Simulation summary

sodium tin tribromide (space group Cmc21), two-dimensional (2D) nanosheet, 1 layer
functional: rVV10
VBM depth below vacuum: 6.6 eV

Ir4Co intermetallic (space group R-3m)
functional: PBEsol
total magnetic moment per atom: 0.3 μB per atom

La2ZnGe (space group Fm-3m), neutral La vacancy, 32-atom cell, from the pure elements
functional: PET-OMAD-S (machine-learned potential)
E_f: 1.5 eV

bismuth tin arsenide Bi2Sn3As6 (space group Cm), Sn-site vanadium (site 3 of 3), 1 in 9
functional: SOGGA
remark: doubtful: it includes the strain energy of another functional's geometry
ΔE_sub: 1.0 eV

ZrV4W (space group F-43m), neutral W vacancy, 24-atom cell
functional: r2SCAN
average nearest-neighbor outward relaxation at the defect site: 0.077 Å
largest displacement of a host atom: 0.138 Å

Ti4AuSbN2 (space group P-6m2), neutral vacancy on the Sb sublattice (V_{Sb}), 32-atom cell
functional: r2SCAN+SOC
D(E) averaged from about 0.4 eV below to about 0.4 eV above EF: 0.622 states/eV per atom

ordered Ga0.25Al0.75N (space group Cc), neutral vacancy on the Al sublattice (V_{Al}) (site 2 of 3), 32-atom cell
functional: r2SCAN
average nearest-neighbor outward relaxation at the defect site: 0.226 Å
largest displacement of a host atom: 0.271 Å

barium calcium iridium nitride BaCaIr2N2 (space group P-4m2), neutral vacancy on the Ir sublattice (V_{Ir}), 24-atom cell
functional: r2SCAN+SOC
D(E) averaged from about 0.4 eV below to about 0.4 eV above EF: 0.257 states/eV per atom

Ta2Nb2Ir intermetallic (space group Fmmm)
functional: LDA
D(E) averaged from about 0.4 eV below to about 0.4 eV above EF: 0.684 states/eV per atom

lutetium silver telluride LuAgTe2 (space group P-3m1), (10-10) face, 11.1 Å film
functional: HSE06
surface energy per unit area: 0.5 J/m²

MgY2Ni9 intermetallic (space group C2/m), Y-site La (La_{Y}), 1 in 6
functional: r2SCAN
D(E) averaged from about 0.4 eV below to about 0.4 eV above EF: 0.785 states/eV per atom
electron spin polarization in an energy window around EF: -38.05 %
net spin magnetisation per cell: 6.985 μB
maximum local spin moment: 0.438 μB

titanium nickel silicide Ti3Ni2Si4 (space group C2/m), Ni-site Co (Co_{Ni}), 1 in 8
functional: optPBE-vdW
remark: doubtful: it includes the strain energy of another functional's geometry
ΔE_sub: 0.1 eV

Sn5Ge5Si2 (space group Pm), Ge-site Bi (Bi_{Ge}) (next to 1 Ge and 3 Sn), 1 in 10
functional: LDA
D(E) averaged from about 0.4 eV below to about 0.4 eV above EF: 0.174 states/eV per atom

calcium yttrium selenide Ca6YSe8 (space group Fm-3m), neutral vacancy on the Se sublattice (V_{Se}) (5-fold site), 30-atom cell, from the pure elements
functional: r2SCAN+D3(BJ)-ATM
E_f: 1.0 eV

PtAg2Cu3 intermetallic (space group R3m)
functional: PBEsol
D(E) averaged from about 0.2 eV below to about 0.2 eV above EF: 0.334 states/eV per atom
Voigt–Reuss–Hill shear modulus: 57.06 GPa
Young's modulus (Voigt–Reuss–Hill average): 153.4 GPa
second-order elastic constant C11: 266.5 GPa
second-order elastic constant C12: 131.3 GPa
second-order elastic constant C13: 104.1 GPa

MgYAu4Zn2 intermetallic (space group R-3m), (11-20) face, 9.0 Å film
functional: r2SCAN
mean NN distance: 2.722 Å
slab thickness between the outermost nuclei: 6.976 Å
min. internuclear distance: 2.670 Å

In2Al5As5Sb2 (space group Cm), neutral In antisite on the Al site (In_{Al}) (site 2 of 5), 42-atom cell, from the pure elements
functional: PET-OMat-S (machine-learned potential)
E_f: 0.4 eV

beryllium indium aluminum selenide BeInAlSe4 (space group I-4), neutral Al antisite on the In site (Al_{In}), 56-atom cell, from the pure elements
functional: rev-vdW-DF2
remark: doubtful: it includes the strain energy of another functional's geometry
E_f: -0.9 eV

Cd2Hg4Se3Te3 (space group Cm), neutral Se antisite on the Te site (Se_{Te}) (next to 1 Cd and 3 Hg), 36-atom cell
functional: HSE12s
computed largest gap near EF: 0.366 eV
computed E_LUMO − E_HOMO: 0.366 eV

copper cobalt germanium sulfide (space group I-42m), Ge-site B (B_{Ge}), 1 in 4
functional: r2SCAN
remark: not the ground state; doubtful: the moment doesn't fit the electron count, so bands are partly filled on this k-mesh
net spin magnetisation per cell: 11.99 μB
maximum local spin moment: 2.334 μB

KBi2NbO6 (space group C2/c), Rb substituting for K, 1 in 4
functional: OFR2
remark: doubtful: it includes the strain energy of another functional's geometry
ΔE_sub: 0.1 eV

ordered BaSe1.5S0.5 (space group P1), Se-site Bi (Bi_{Se}) (site 2 of 3), 1 in 18
functional: WC
remark: doubtful: it includes the strain energy of another functional's geometry
ΔE_sub: 1.0 eV

Hf6GaBi2 (space group P-62m), (10-10) surface, 19.7 Å film
functional: r2SCAN
surface energy per unit area: 1.4 J/m²

cesium rubidium gadolinium selenide Cs3RbGd4Se8 (space group R-3m)
functional: r2SCAN
incompressibility: 37 GPa